Computed values

| Formula | Case | Method | Remark | E_B(O 1s) (adsorbate-free surface E_vac = 0, calibrated to one experimental line) [eV] | O 1s BE shift from the substrate signal [eV] | O 1s initial-state shift vs. the substrate line [eV] | Final-state component of the O 1s CLS (referenced to the substrate line) [eV] |
|---|---|---|---|---|---|---|---|
| SiO2(101) (α-cristobalite, single SiOH: 4.9 nm⁻²) | surface O atom (bonded to H and Si, and to B of the adsorbate; donating an H bond to O; 0.1 Å below the adsorbate-free surface's top heavy atom) beside intact adsorbed BCl3, coverage 0.61 per nm² | r2SCAN ΔSCF on r2SCAN+rVV10 geometries | its lab check passed, but had no case like this | 540.16 | 2.19 | 2.12 | 0.07 |
| hydroxylated alpha-phase Al2O3 (0001) with 15.3 × 10¹⁴ bridging OH groups per cm² | surface O atom (bonded to H and 2 Al, and to Ru of the adsorbate; donating 2 H bonds to O; level with the adsorbate-free surface's top heavy atom; one of 2 alike) beside the adsorbed product of the step O-H* + Ru(EtCp)2 → O-Ru(EtCp)* + EtCpH, coverage 0.73 per nm² | r2SCAN ΔSCF on r2SCAN+rVV10 geometries | its lab check passed, but had no case like this; the product may have lower forms | 535.59 | 1.35 | 1.05 | 0.30 |